r2SCAN+rVV10 run on ethanol on the clean Ru(10-10) surface, coverage 1.09 per nm², intact finished: net Bader charge on the adsorbate = 0.04 e, work function change on adsorption = -1.12 eV
r2SCAN+rVV10 on rev-vdW-DF2 geometries run on Al(111) (clean surface), ordered monolayer of the carboxylic acid C12H24O2 (R-COOH → RCOO* + ½ H2, R = undecyl), 4.15 molecules per nm², 2 per cell (remark: not checked against measurements; a thicker slab binds a little more weakly) finished: reaction energy per molecule (from the uncoated surface and the gas, negative if favourable) = -2.61 eV
DD-r2SCAN run on 4H-SiC [P63mc], C on Si's site next to Ga on Si's site, in its lowest form at each charge (remark: not checked against measurements) finished: relaxation volume (charge -1, Fermi level at the valence band top) = -5.4 Å³, relaxation volume (charge -1, Fermi level at the conduction band bottom) = -5.9 Å³, slope of the formation energy with tensile biaxial strain in the (001) plane (charge -1, Fermi level at the valence band top) = 187 meV/%, slope of the formation energy with tensile strain under uniaxial stress along [100] (charge -1, Fermi level at the valence band top, minimum over orientations) = 71 meV/%, slope of the formation energy with tensile strain under uniaxial stress along [100] (charge -1, Fermi level at the valence band top, maximum over orientations) = 76 meV/%
PBEsol on r2SCAN+rVV10 geometries run on ferroelectric o-phase (Pca21) Hf0.5Zr0.5O2 (001) layer between two grounded Mo (110) contacts, 8 cation planes thick, ordered alloy, bcc Mo strained to fit the film, abrupt single-domain model, polarization counted from cubic fluorite, with Ru in place of the metal of the electrode's first plane at its top interface, polarized away from the top interface (remark: not checked against measurements) finished: out-of-plane electric field in the film (negative if it opposes the polarization) = -1.9 MV/cm
harmonic transition-state theory on r2SCAN+rVV10//rev-vdW-DF2 run on reaction MoO2Br2(a) + H(a) → MoO2Br(a) + HBr(a) on Si-terminated (112) tetragonal MoSi2 precovered to 7.3 H per nm², 1.24 nm² cell (remark: the same calculation in rev-vdW-DF2 missed its lab check on clean surfaces' barriers; the surface itself rearranges; the layer rearranges into a higher form than its reference, and a lower one may exist; may be too fast, as any rise to the separated fragments isn't counted) finished: log10 of the forward rate constant in s⁻¹ (200 °C, per site at unit coverages) = -2.1, log10 of the forward rate constant in s⁻¹ (300 °C, per site at unit coverages) = 0.8, log10 of the forward rate constant in s⁻¹ (400 °C, per site at unit coverages) = 2.8
r2SCAN meta-GGA run on W-site Pd in amorphous W36Si14N50, mean over sites (remark: a learned potential made the glass) finished: Bader charge of Pd = -0.29 e, Bader volume of Pd = 17.1 Å³, magnetic moment of Pd = 0 μB, distance from Pd to its nearest atom = 2.19 Å
PBEsol ΔSCF on HSE06 geometries run on SiO2 on the polar planes of GaN, Ga atom (bonded to 2 N at 2.18 to 2.21 Å with an angle of 94°; 2.6 Å from the defect's centre; 0.2 Å into the GaN from the interface at the Ga face (0001) of GaN) at an N vacancy with added O (charge -1; 1.4 Å into the GaN from the interface at the Ga face (0001) of GaN) in a stack (remark: atoms' shifts narrowly missed their lab check; one small model of the interface) finished: core-level Ga 2p binding-energy shift (relative to the same atom without the defect) = -1.70 eV, initial-state part of the Ga 2p shift (relative to the same atom without the defect) = -1.67 eV, final-state (screening) part of the Ga 2p shift (relative to the same atom without the defect) = -0.03 eV
r2SCAN+rVV10 run on fluorinated β-Ga2O3(010), with 11.6 F per nm², ligand transfer F* + SOCl2 → Cl* + SOFCl, which hands Cl to a top Ga atom (originally bonded to 3 F and 2 O), 1.37 nm² cell (remark: not checked against measurements; the surface is metastable, as it has a lower form) finished: adsorption energy before reaction (negative if bound) = -1.12 eV, reaction energy (from the separated reactants to the separated products) = -0.28 eV, reaction energy (from the separated reactants to the adsorbed products, before desorption) = -0.90 eV, desorption energy of the gaseous product = 0.62 eV, reaction energy (from the separated reactants to the separated products, in the surface's lowest form found) = -0.44 eV